First-principles data

Compound; Symmetry; Theory; ε″ (interband, 0.5 eV); ε″ (interband, 0.75 eV); ε″ (interband, 1 eV); ε″ (interband, 1.25 eV); ε″ (interband, 1.5 eV); ε″ (interband, 2 eV)
CrMnRuSi; F-43m; DFT-r2SCAN; 31; 5.7; 5.4; 16; 17; 20